We ran DFT-r2SCAN on Co1 Cs2 O3 in Cmcm and found that its calculated density is 4.62 g/cm³, its ΔE vs. competing phases is 19 meV per atom and its E_coh is 3.89 eV per atom.

We ran DFT-r2SCAN on ferroelectric orthorhombic zirconium oxide and found that its calculated density is 5.99 g/cm³, its ΔE vs. competing phases is 17 meV per atom and its E_coh is 7.52 eV per atom. In experiments on ZrO2 (phase not stated), the density is 5.8 g/cm³ (ceramic, 298 K) and the cohesive energy is 7.6 eV per atom.

We ran r²SCAN+rVV10 on Mg3O2(TeO3) in P21 and found that its calculated density is 4.21 g/cm³, its ΔE vs. competing phases is 90 meV per atom and its E_coh is 4.82 eV per atom.

When Ge5 S1 Se4 in R-3m is calculated with r²SCAN+rVV10, the calculated density is 5.53 g/cm³, the ΔE vs. competing phases is 89 meV per atom, the E_coh is 3.58 eV per atom and the N(EF) is 0.00 per eV per atom.

When Ag1 O1 Pt3 in Pm is calculated with DFT-r2SCAN, the calculated density is 15.89 g/cm³, the ΔE vs. competing phases is 128 meV per atom, the E_coh is 4.66 eV per atom and the N(EF) is 0.62 per eV per atom.

When Nb1 Sn2 in P6222 (treated as non-magnetic) is calculated with DFT-r2SCAN, the calculated density is 8.12 g/cm³, the E_coh is 4.41 eV per atom and the N(EF) is 0.703 per eV per atom. In experiments on Nb1 Sn2 (Fddd), the density is 8.08 g/cm³.

When Ba3Cu2O5 in Pmmn is calculated with DFT-r2SCAN, the calculated density is 6.13 g/cm³, the ΔE vs. competing phases is 2 meV per atom and the E_coh is 4.87 eV per atom.

We ran r²SCAN+rVV10 on O2 Te1 Zn3 in Pm and found that its calculated density is 5.57 g/cm³, its ΔE vs. competing phases is 59 meV per atom and its E_coh is 3.44 eV per atom.

When B8 Ti3 W4 in Immm is calculated with DFT-r2SCAN, the calculated density is 10.70 g/cm³, the ΔE vs. competing phases is 8 meV per atom, the E_coh is 7.13 eV per atom and the N(EF) is 0.21 per eV per atom.

We ran r²SCAN+rVV10 on Co3 In3 P4 in P1 and found that its calculated density is 6.13 g/cm³, its ΔE vs. competing phases is 60 meV per atom, its E_coh is 4.04 eV per atom and its N(EF) is 0.26 per eV per atom.

We ran DFT-r2SCAN on Au7Sn2C in Cmce and found that its calculated density is 13.98 g/cm³, its ΔE vs. competing phases is 88 meV per atom, its E_coh is 3.77 eV per atom and its N(EF) is 0.27 per eV per atom.

When Fe3 V1 Zr2 in P63/mmc is calculated with DFT-PBEsol, the calculated density is 7.89 g/cm³, the ΔE vs. competing phases is 16 meV per atom and the N(EF) is 1.00 per eV per atom.

We ran DFT-r2SCAN on In1 Ni1 Pt2 in Cmcm and found that its calculated density is 15.29 g/cm³, its ΔE vs. competing phases is 60 meV per atom, its E_coh is 4.95 eV per atom and its N(EF) is 0.51 per eV per atom.

We ran r²SCAN+rVV10 on Bi2CuAlS5 in Pnma and found that its calculated density is 5.65 g/cm³, its ΔE vs. competing phases is 25 meV per atom and its E_coh is 3.81 eV per atom.

We ran DFT-r2SCAN on C1 Mo4 Ta1 in P4/nmm and found that its calculated density is 11.20 g/cm³, its ΔE vs. competing phases is 13 meV per atom, its E_coh is 6.57 eV per atom and its N(EF) is 0.50 per eV per atom.

We ran r²SCAN+rVV10 on VCo3P3 in Cmc21 (no spin) and found that its calculated density is 6.41 g/cm³, its E_coh is 4.90 eV per atom and its N(EF) is 0.528 per eV per atom.